{"formula": "TiSiC2", "sg": "No. 160", "xc": "PBEsol", "direction-averaged hole mass mh (harmonic mean) [m_e]": 1.383}
{"formula": "In3GaSe4", "sg": "P3m1", "xc": "r2SCAN+D4", "direction-averaged hole mass mh (harmonic mean) [m_e]": 0.211}
{"formula": "LaYO3", "sg": "No. 156", "case": "biaxial ε∥ = +3%, (10-10) plane", "xc": "r2SCAN", "remark": "doubtful", "direction-averaged hole mass mh (harmonic mean) [m_e]": 1.230}
{"formula": "InGaO3", "sg": "No. 8", "case": "+0.75% axial strain in the [010] direction", "xc": "PBEsol", "remark": "doubtful", "direction-averaged hole mass mh (harmonic mean) [m_e]": 3.443}
{"formula": "Ti3SiO8", "sg": "C2/m", "xc": "PBE", "direction-averaged hole mass mh (harmonic mean) [m_e]": 2.314}
{"formula": "GeBi3SbTe7", "sg": "P3m1", "xc": "r2SCAN", "direction-averaged hole mass mh (harmonic mean) [m_e]": 0.066}
{"formula": "YScAl2O6", "sg": "No. 164", "case": "biaxial ε∥ = -0.5%, (10-10) plane", "xc": "PBE", "direction-averaged hole mass mh (harmonic mean) [m_e]": 1.191, "strain energy per atom [meV/atom]": 0.576, "avg. in-plane stress (+ = tension) [GPa]": -1.477}
{"formula": "Be2ZnH6", "sg": "C222", "xc": "PBEsol", "direction-averaged hole mass mh (harmonic mean) [m_e]": 0.977}
{"formula": "GeSi2N4", "sg": "No. 6", "case": "at a pressure of 6 GPa", "xc": "LDA", "direction-averaged hole mass mh (harmonic mean) [m_e]": 1.078}
{"formula": "ordered Mg0.6Zn0.4O", "sg": "No. 166", "case": "at a pressure of 4 GPa", "xc": "PBEsol", "direction-averaged hole mass mh (harmonic mean) [m_e]": 1.157}
{"formula": "In3Ga2P3As2", "sg": "Imm2", "xc": "LDA", "direction-averaged hole mass mh (harmonic mean) [m_e]": 0.079}
{"formula": "GeSb2Se2Te2", "case": "ultrathin sheet, biaxial in-plane strain ε = -1.5%", "xc": "PBEsol", "direction-averaged hole mass mh (harmonic mean) [m_e]": 0.340, "strain energy per atom [meV/atom]": 3.532, "mean normal membrane stress (tension positive) [N/m]": -1.860}
{"formula": "K5F3Cl2", "sg": "No. 166", "case": "at a pressure of 3 GPa", "xc": "r2SCAN", "direction-averaged hole mass mh (harmonic mean) [m_e]": 2.126}
{"formula": "Li6Hf2O7", "sg": "No. 15", "case": "biaxial ε∥ = -1.5%, (001) plane", "xc": "PBE", "direction-averaged hole mass mh (harmonic mean) [m_e]": 1.211, "strain energy per atom [meV/atom]": 4.394, "avg. in-plane stress (+ = tension) [GPa]": -4.218}
{"formula": "HfTi3O8", "sg": "Cm", "case": "+3.6% biaxial strain in the (001) plane, other dimensions held", "xc": "PBE", "direction-averaged hole mass mh (harmonic mean) [m_e]": 1.543}
{"formula": "GaPO4", "sg": "Pnma", "xc": "r2SCAN", "remark": "doubtful: two programs disagree under PBEsol", "direction-averaged hole mass mh (harmonic mean) [m_e]": 1.861}
{"formula": "W3TeO12", "sg": "No. 25", "xc": "r2SCAN", "remark": "doubtful", "direction-averaged hole mass mh (harmonic mean) [m_e]": 1.610}
{"formula": "Li2TaAsO6", "sg": "P4/m", "case": "on the lattice of Li2TaNbO6", "xc": "MS2", "remark": "doubtful", "direction-averaged hole mass mh (harmonic mean) [m_e]": 1.854}
{"formula": "ordered Cd0.4Zn0.6Se0.4Te0.6", "sg": "No. 160", "xc": "PBEsol", "remark": "doubtful: the gap is so narrow that the bands may be inverted", "direction-averaged hole mass mh (harmonic mean) [m_e]": 0.189}
{"formula": "ZnAl6SnN8", "sg": "No. 6", "xc": "r2SCAN+D3(BJ)", "direction-averaged hole mass mh (harmonic mean) [m_e]": 0.784}
{"formula": "K3SI", "sg": "No. 146", "xc": "PBE", "direction-averaged hole mass mh (harmonic mean) [m_e]": 1.705, "isotropic shear modulus μ (Hill approximation) [GPa]": 5.08, "isotropic Young's modulus in the Voigt–Reuss–Hill (VRH) scheme [GPa]": 13.08, "elastic stiffness coefficient c11 [GPa]": 16.12, "elastic stiffness coefficient c12 [GPa]": 5.12}
{"formula": "In2GaSb3", "sg": "No. 44", "xc": "r2SCAN", "direction-averaged hole mass mh (harmonic mean) [m_e]": 0.053}
{"formula": "PbCdSe2", "sg": "No. 166", "xc": "PBE", "direction-averaged hole mass mh (harmonic mean) [m_e]": 0.421}
{"formula": "alpha-LiSiNO", "case": "-3.6% axial strain in the [010] direction", "xc": "PBE+D3", "direction-averaged hole mass mh (harmonic mean) [m_e]": 2.295}
{"formula": "hexagonal BN", "xc": "r2SCAN", "remark": "doubtful", "direction-averaged hole mass mh (harmonic mean) [m_e]": 1.025}
{"formula": "Ba2ScNbO6", "sg": "No. 123", "case": "uniaxial ε_[110] = +3%, ε⊥ = 0", "xc": "PBEsol", "remark": "doubtful", "direction-averaged hole mass mh (harmonic mean) [m_e]": 1.636}
{"formula": "Al3BiAsSb", "sg": "No. 156", "xc": "r2SCAN", "remark": "doubtful: the gap is so narrow that the bands may be inverted", "direction-averaged hole mass mh (harmonic mean) [m_e]": 0.130}
{"formula": "Pb2BiTaO6", "sg": "Pmm2", "xc": "LDA", "direction-averaged hole mass mh (harmonic mean) [m_e]": 1.321}
{"formula": "HfZr2SnS8", "sg": "No. 82", "case": "at a pressure of 1 GPa", "xc": "PBEsol", "direction-averaged hole mass mh (harmonic mean) [m_e]": 0.521}
{"formula": "cubic SrZrO3", "sg": "Pm-3m", "case": "at 7.5 GPa", "xc": "PBEsol", "remark": "doubtful", "direction-averaged hole mass mh (harmonic mean) [m_e]": 1.176}
{"formula": "Zn2GeSiN4", "sg": "Pc", "xc": "PBEsol", "direction-averaged hole mass mh (harmonic mean) [m_e]": 1.062}
{"formula": "GeSi2", "sg": "No. 164", "xc": "GFN1-xTB (tight binding)", "direction-averaged hole mass mh (harmonic mean) [m_e]": 0.231}